crystal; space group; method; V/N [Å^3/atom]
LaZr₂Zn₆; P6/mmm; r²SCAN; 19.1
MnCrB₂O₅; P-1; r2SCAN+U+rVV10; 10.5